## HgPb₂ICl₃ [Cm]
GGA-PBEsol results
remark: doubtful: the cell and its end members may not have kept one structure
energy of mixing ΔE_mix (reference states: HgPb₂Cl₄ and HgPb₂I₄, both in space group C2/m): 2.957 meV per atom